Calculated properties

Compound	Symmetry	Theory	Result	observed
Co4GaGe3	R3	r2SCAN, harmonic	top of the phonon spectrum by r2SCAN 310 cm⁻¹; lowest phonon among the waves that double the cell (negative if imaginary) by r2SCAN 102 cm⁻¹; ratio of the lowest phonon gap's upper edge to its lower (1 if there is no gap) by r2SCAN 1.04; harmonic heat capacity per volume at 298 K by r2SCAN 3.116 MJ/(m³·K)	-
CuGeAsS	R3m	HSE06 hybrid DFT	lattice thermal conductivity along a at 300 K by the Boltzmann equation in HSE06 12.99 W/(m K); lattice thermal conductivity along b at 300 K by the Boltzmann equation in HSE06 12.99 W/(m K); lattice thermal conductivity along c at 300 K by the Boltzmann equation in HSE06 9.37 W/(m K); free path beyond which half of the heat is carried at 300 K by the Boltzmann equation in HSE06 154.9 nm; mean lattice thermal conductivity with one isotope of each element at 300 K by the Boltzmann equation in HSE06 11.97 W/(m K); share of the heat-carrying phonons' scattering that is by four-phonon collisions in HSE06 at 300 K 15.1 %	-
wurtzite CdTe	P63mc	Boltzmann equation in r2SCAN+rVV10	share of the lattice thermal conductivity that is tunnelling between modes at 300 K by the Boltzmann equation in r2SCAN 1.48 %; ratio of the lattice thermal conductivity in r2SCAN with dispersion forces at 300 K in the best direction to that in the worst 1.06; lattice thermal conductivity in r2SCAN with dispersion forces at 300 K in the worst direction 3.75 W/(m K); mean width of the phonons, as a share of their frequency, in r2SCAN with dispersion forces at 300 K 3.0 %; mean lattice thermal conductivity at 300 K by the Boltzmann equation in r2SCAN 3.83 W/(m K)	CdTe (zincblende, F-43m): thermal conductivity 0.06 W/(cm K)
Sc₃Sb₂Te	Immm	r2SCAN+rVV10	volume 25 Å³/atom	-